Computed values

When La2NiGa10 (I4/mmm) is calculated with r²SCAN, the formation enthalpy is -0.5 eV per atom.
We ran r²SCAN on La3RuIn (P-1) and found that its formation enthalpy is -0.4 eV per atom.
We ran r²SCAN+rVV10 on NaYMgCl6 (P-31c) and found that its formation enthalpy is -2.4 eV per atom.
When HgOsO4 (C2/c) is calculated with r²SCAN+rVV10, the formation enthalpy is -0.8 eV per atom.
We ran r²SCAN+U on SrBiCr2O6 (P1) and found that its formation enthalpy is -2.2 eV per atom.
When AlAsTe (P2_13) is calculated with r²SCAN, the formation enthalpy is -0.4 eV per atom.
When RaSnS2 (P2_1/c) is calculated with r²SCAN+rVV10, the formation enthalpy is -1.5 eV per atom.
We ran r²SCAN on Nb14IrGa (Cmmm) and found that its formation enthalpy is -0.1 eV per atom.
When Sr2IBrF2 (P4mm) is calculated with r²SCAN+rVV10, the formation enthalpy is -3.3 eV per atom.
When Ca2PdAu (P2_1/m) is calculated with r²SCAN, the formation enthalpy is -0.8 eV per atom.
We ran r²SCAN+rVV10 on Ba2CaRh (Immm) and found that its formation enthalpy is -0.2 eV per atom.
When Ba4IrCuZn2 (P-6m2) is calculated with r²SCAN+rVV10, the formation enthalpy is -0.2 eV per atom.